{"formula": "melt-quenched amorphous InGaZnO4 (quench rate 3 K/ps)", "case": "O atom (bonded to 1 Ga and 3 Zn at 1.91 to 2.03 Å), sample 8, generated by quenching, no defect introduced", "xc": "LAK on r2SCAN geometries", "remark": "such values missed their lab check; a learned potential made the glass", "NQCC C_Q for ¹⁷O [MHz]": 1.99}
{"formula": "amorphous ternary oxide containing indium and gallium in a mole ratio of 3 to 1", "case": "O atom (bonded to 3 In at 2.06 to 2.10 Å), sample 4, generated by quenching, no defect introduced", "xc": "r²SCAN", "remark": "such values missed their lab check; a learned potential made the glass", "NQCC C_Q for ¹⁷O [MHz]": 4.43, "EFG asymmetry parameter η": 0.29}